Computed values

crystal  space group  system  method  remark  ionization potential (IP) [eV]  measured
InGaNAs  P3m1  (11-20) surface, 7.5 Å film  DFT-r2SCAN  -  5.28  -
monoclinic LiBO<sub>2</sub>  -  (010) face, 4.4 Å thick film  LAK  -  7.83  -
PbSb2O6-type CaSb<sub>2</sub>O<sub>6</sub>  P-31m  (11-20) face, 7.9 Å thick film  HSE06@PBE  -  8.52  -
MgZnO<sub>2</sub>  P4/mmm  (110) face, 6.4 Å thick film  DFT (LDA)  -  4.68  -
Cu<sub>2</sub>InGaO<sub>4</sub>  P-3m1  (10-10) face, 13.6 Å thick film  revPBE+D3(BJ)  -  4.78  -
β-SiC  -  (110) face, hydrogen-terminated film, 9.2 Å thick  DFT-PBE  -  5.10  -
BaAg<sub>2</sub>SnS<sub>4</sub>  I222  (010) face, 10.7 Å thick film  r2SCAN+rVV10  -  5.62  -
Pb3SSe2  Immm  (010) surface, 12.1 Å film  PBE0@PBE  -  5.20  -
orthorhombic tridymite (SiO2)  C2221  (110) surface, 4.4 Å film  DFT-PBEsol  -  8.38  SiO2 (amorphous): ionisation energy 9.4 eV
HgZnSeTe  P3m1  (11-20) surface, 12.9 Å film  PBEsol+D3(BJ)  -  5.31  -
SbBiSeTe<sub>2</sub>  R3m  two-dimensional (2D) nanosheet, 3-layer  HSE06@PBE  doubtful  4.82  -
Zn<sub>2</sub>CdHg<sub>3</sub>Te<sub>6</sub>  Cm  (010) face, 6.7 Å thick film  DFT-PBEsol  -  5.38  -
BN  P-6m2  two-dimensional (2D) nanosheet, 3-layer  DFT-HSE06  -  6.58  -
M'-YTaO4  P2/c  (010) surface, 16.3 Å film  DFT-PBE  -  7.59  -
Pb<sub>5</sub>S<sub>4</sub>Se  C2/m  (010) face, 8.6 Å thick film  RPBE  -  4.56  -
Ga<sub>4</sub>P<sub>2</sub>AsSb  Cm  (010) face, 10.0 Å thick film  HSE06@PBE  -  5.32  -